First-principles data

one-shot HSE06 on r2SCAN+rVV10 orbitals and geometries run on unsupported 6-cation-layer Hf0.5Zr0.5O2 (-111) slab cleaved from the monoclinic P21/c phase, Hf/Zr in alternate layers, double-sided adsorption, 2 H2O per side, cell area 44 Å² (remark: not checked against measurements) finished: relative energy ΔE taking the bulk m-phase (P21/c) and isolated H2O at 0 K as zero = 50.5 meV per cation
r2SCAN+rVV10 run on freestanding HfO2 membrane with (101) faces and 8 cation layers, derived from the centrosymmetric Pbcn polymorph, top and bottom surfaces each with 2 H2O added per 41 Å², Miller indices of the 4.9 × 5.7 × 5.2 Å cell (remark: not checked against measurements) finished: relative energy ΔE taking the bulk m-phase (P21/c) and isolated H2O at 0 K as zero = 262.6 meV per cation, parent bulk phase energy with the monoclinic (P21/c) bulk set to zero = 120.4 meV per cation